Simulation summary

With HSE06, we obtain for a monoclinic ordered Mg$_{0.5}$Hg$_{0.5}$S(010) slab (space group #8) (3.8 Å thick) an electron affinity of 3.44 eV. Calculations on rhombohedral ZrHgS$_2$ (space group #166) with LDA (VWN) yield a computed energy separation between the highest filled and lowest empty states of 0.019 eV.